At the vdW-DF-cx level, orthorhombic Cu3Pd4Pt in #47 (remark: doubtful: it includes the strain energy of another functional's geometry) shows a ΔHf of -0.06 eV atom⁻¹.
At the PET-OMAD-S (machine-learned potential) level, wurtzite-derived Zn2PN3 shows a ΔHf of -0.52 eV atom⁻¹.
At the r²SCAN+SOC level, orthorhombic InHg2LiS4 in #31 (remark: doubtful: it includes the strain energy of another functional's geometry) shows a ΔHf of -0.70 eV atom⁻¹.
According to vdW-DF-cx, tetragonal In2AuAgTe4 in #121 (remark: doubtful: it includes the strain energy of another functional's geometry) has a ΔHf of -0.09 eV atom⁻¹.
At the DFT (PBEsol) level, Ta4CdC3 in P63/mmc shows a ΔHf of -0.56 eV atom⁻¹.
According to DFT (PBEsol), orthorhombic Al2RhCuCo4 in #65 has a ΔHf of -0.19 eV atom⁻¹.
At the r2SCAN meta-GGA level, trigonal Al2GaAs3 in #156 shows a ΔHf of -0.57 eV atom⁻¹.
According to SevenNet-l3i5 (machine-learned potential), hexagonal InAgEr in #189 has a ΔHf of -0.36 eV atom⁻¹.
At the SevenNet-0 (machine-learned potential) level, rhombohedral NbTi2ZrN4 in #160 shows a ΔHf of -1.54 eV atom⁻¹.
According to DFT (PBEsol), tetragonal CdBeGeO4 in #82 has a ΔHf of -1.90 eV atom⁻¹.
According to rMS-RPBEl, hexagonal Ga2Au3Sr in #191 has a ΔHf of -0.53 eV atom⁻¹.
According to DFT (PBEsol), SrC6 in Pm-3m has a ΔHf of 1.87 eV atom⁻¹.